1. KMn4O8 (Cm, #8): r²SCAN ΔEf -2.09 eV atom⁻¹
2. La2LuV3O12 (C2/c): r²SCAN ΔEf -3.24 eV atom⁻¹
3. BaGaSi5 (Pnma, #62): GGA-PBEsol ΔEf -0.24 eV atom⁻¹
4. Li2Mg2GaAlN4 (P2_1, #4): r²SCAN+rVV10 ΔEf -0.95 eV atom⁻¹
5. LaAgOTe (P4/mmm, #123): r²SCAN ΔEf -2.09 eV atom⁻¹
6. NaBiTe2 (Fd-3m, #227): r²SCAN+rVV10 ΔEf -0.64 eV atom⁻¹
7. VMoO5F (P31m, #157): r²SCAN+U ΔEf -2.15 eV atom⁻¹
8. Mg7In4 (P-6m2, #187): r²SCAN ΔEf -0.12 eV atom⁻¹
9. Mg4Pd3Cu (Im-3m, #229): r²SCAN ΔEf -0.55 eV atom⁻¹
10. Nb5TcGe4 (P4/m, #83): r²SCAN ΔEf -0.41 eV atom⁻¹
11. RaO (Fm-3m, #225): r²SCAN ΔEf -2.53 eV atom⁻¹
12. Ti2O (Pbcn, #60): r²SCAN ΔEf -1.99 eV atom⁻¹
13. Sr2Pb2CePrCu3O10 (Cm): r²SCAN+U ΔEf -2.24 eV atom⁻¹
14. Ni2MnSeS2 (P6_3/mmc, #194): r²SCAN ΔEf -0.62 eV atom⁻¹
15. Zr2BeSi2As2 (P-4m2): GGA-PBEsol ΔEf -0.76 eV atom⁻¹
16. CaBeGe (I4_1md, #109): r²SCAN ΔEf -0.43 eV atom⁻¹
17. VSi2O2N3 (Cmcm, #63): r²SCAN ΔEf -1.46 eV atom⁻¹
18. TlLaSn3Se5 (R3m, #160): r²SCAN ΔEf -0.90 eV atom⁻¹
19. Fe3Ag3Au2 (P4/mmm): r²SCAN ΔEf 0.01 eV atom⁻¹
20. V3CoBe3B2 (P-62m, #189): r²SCAN ΔEf -0.40 eV atom⁻¹
21. Ba2La2Nd2Mg3HfTa2O18 (P-3, #147): r²SCAN ΔEf -3.44 eV atom⁻¹
22. HgGe5Si2SbAs (C2, #5): r²SCAN ΔEf 0.08 eV atom⁻¹
23. BaHgBi (P3m1, #156): r²SCAN ΔEf -0.72 eV atom⁻¹
24. Mg3Ti2AlB12 (P6mm): r²SCAN ΔEf -0.47 eV atom⁻¹
25. MgAu4Zn3 (R-3m): r²SCAN ΔEf -0.33 eV atom⁻¹
26. AsP7 (R3): HSE06 ΔEf 0.09 eV atom⁻¹
27. AlGePN4 (I2_12_12_1, #24): r²SCAN ΔEf -0.70 eV atom⁻¹
28. K2Ba5Sb3As (Cmcm, #63): r²SCAN ΔEf -1.05 eV atom⁻¹
29. Si2CS2 (I-4m2, #119): HSE06+D3 ΔEf -0.49 eV atom⁻¹
30. BiO2 (C2/c): r²SCAN+rVV10 ΔEf -1.18 eV atom⁻¹
31. Nb2ReRu (Fm-3m): r²SCAN ΔEf -0.29 eV atom⁻¹
32. K4RuGe (P4/nmm, #129): r²SCAN ΔEf -0.06 eV atom⁻¹